Calculated properties

Formula	Space group	System	Method	Remark	Mean electron effective mass [electron masses]
SnSi4C5	R3m	-0.8% uniaxial strain along [0001]	GFN1-xTB (tight binding)	-	0.62
Hf2 S2 Se4 Zr1	-	isolated sheet, in-plane uniaxial ε = +0.75%, ⊥ shortest lattice translation	LDA	doubtful	0.40
Cu1 Na1 O1	I4/mmm, tetragonal	under biaxial strain of -1.5% in the (100) plane	PBEsol+U	-	0.62
Ga2 In3 N5	R-3m, rhombohedral	-	GGA-PBE	doubtful: the gap is so narrow that the bands may be inverted	0.22
SiSSe	P3m1	-	LDA	-	0.31
Ga4AlBN6	P3m1	-	rev-vdW-DF2	-	0.26
Na8SeS3	Pm-3m	-	AM05	-	0.28
AuBr	P42/ncm	-	LDA (VWN)	-	0.70
defect chalcopyrite ZnGa2Te4	I-4	-	LDA	-	0.33
magnesium hafnate	P4mm, tetragonal	-	PBE+D3(BJ)	-	0.41
pyrite-type RuS2	Pa-3	-	rev-vdW-DF2	-	0.35
NaAgLi2H8N4	C2	+3.6% uniaxial strain along [001]	vdW-DF2	-	0.56